Task: estimate the RPBE on r2SCAN geometries result for Ga solute in ditungsten carbide (space group P$\bar{3}$1m, no. 162) (rich limits from the elemental reference phases or the onset of spontaneous vacancy formation, neglecting secondary compound phases) (remark: the same calculation in r2SCAN missed its lab check).
Answer: Q (V_W mechanism, equilibrium, W-rich, from the most stable site) 3.78 eV and equilibrium E$_{a}$ for W-vacancy-assisted diffusion from the ground-state site, C-rich 3.73 eV

Task: estimate the PBEsol on r2SCAN geometries result for dissolved Pd in WC (space group P-6m2) (rich limits set by the pure elements or spontaneous vacancies, ignoring other compounds) (remark: the same calculation in r2SCAN missed its lab check).
Answer: Q (V_W mechanism, equilibrium, W-rich, from the most stable site) 9.90 eV and equilibrium E$_{a}$ for W-vacancy-assisted diffusion from the ground-state site, C-rich 9.40 eV